{"formula": "La₃Pt₂Sn₇", "sg": "No. 65", "xc": "r²SCAN", "orbital-resolved DOS at E_F for La 5d (eV⁻¹ per La atom)": 0.41, "orbital-resolved DOS at E_F for La 4f (eV⁻¹ per La atom)": 0.096, "orbital-resolved DOS at E_F for Pt 5d (eV⁻¹ per Pt atom)": 0.16, "orbital-resolved DOS at E_F for Sn 5s (eV⁻¹ per Sn atom)": 0.048, "orbital-resolved DOS at E_F for Sn 5p (eV⁻¹ per Sn atom)": 0.22}
{"formula": "CsCl-type EuSe", "xc": "r²SCAN+U", "site-averaged Eu spin moment (incl. induced contributions) [Bohr magnetons]": 6.99}
{"formula": "CaPt₃P", "sg": "No. 107", "xc": "r²SCAN", "Pt 5d orbital occupancy per atom": 9.0, "mean energy of the filled platinum 5d states measured from the Fermi level [eV]": -3.80, "P 3p orbital occupancy per atom": 3.6, "mean energy of the filled phosphorus 3p states measured from the Fermi level [eV]": -5.83}
{"formula": "Y₄GeSb₂Te", "sg": "No. 10", "xc": "r²SCAN+rVV10", "absorption cross section per particle volume (C_abs/V) for a small sphere immersed in water, 400 to 700 nm [μm²/μm³]": 14, "absorption cross section per particle volume (C_abs/V) for a small sphere immersed in water, 700 to 1350 nm [μm²/μm³]": 5.9}